First-principles data

ωB97M-V/SMD//B3LYP-D4 with no outer waters run on aqueous [Ga(CHN4)(H2O)5]²⁺, octahedral, singlet, ligand bound by 1 ring N; ligand, in any protonation state: tetrazolate finished: IAO charge on Ga = 1.38 e, intrinsic atomic orbital charge on the tetrazolate ligand = -0.58 e, average IAO charge per water ligand = 0.24 e, most positive H atomic charge (IAO) = 0.457 e
ωB97M-V/SMD//B3LYP-D4 with no outer waters run on neutral complex [Ga(C6H5O7)(H2O)3] in water, octahedral, singlet, ligand bound by 1 alcohol O and 2 carboxyl O, protonated at carboxyl O; ligand, in any protonation state: citrate finished: IAO charge on Ga = 1.32 e, intrinsic atomic orbital charge on the citrate ligand = -2.02 e, average IAO charge per water ligand = 0.23 e, most positive H atomic charge (IAO) = 0.451 e
ωB97M-V/SMD//B3LYP-D4 with no outer waters run on [GaBr(H2O)5]2+ in water, octahedrally coordinated, singlet spin state finished: IAO charge on Ga = 1.19 e, intrinsic atomic orbital (IAO) partial charge of the Br ligand = -0.39 e, average IAO charge per water ligand = 0.24 e, most positive H atomic charge (IAO) = 0.455 e